First-principles data

(001)-oriented ScSbS₃ surface (space group No. 11) / the study of adsorption in HSE06+D4 (starting from r2SCAN+rVV10's structures) / ΔE_ads of O (HSE06-D4): 2.06 eV / ΔE_ads of S (HSE06-D4): 0.77 eV / HSE06-D4 adsorption energy of O relative to that of S: 1.293 eV
Zn4TeSe3 (space group R3m) / r2SCAN+rVV10 / ρ: 5.46 g/cm^3 / E_compound − E_competing phases: 23 meV atom⁻¹ / crystal binding energy relative to isolated atoms: 2.90 eV atom⁻¹
Sc₄HfN₄ (space group No. 87) / r2SCAN+rVV10 / area-averaged γ of the equilibrium crystal shape (ECS): 1.74 J/m² / Wulff area fraction of the main facet family: 61.7 % / flatness of the crystal's equilibrium form: 1.08 / elongation of the crystal's equilibrium form: 1 / sphericity of the equilibrium crystal shape: 0.84 / nanoparticle formation energy (size 5 nm): -1.765 eV atom⁻¹
Ta2SbO6F (space group Imma) / r2SCAN+rVV10 / cell volume per atom: 14.0 Å³/atom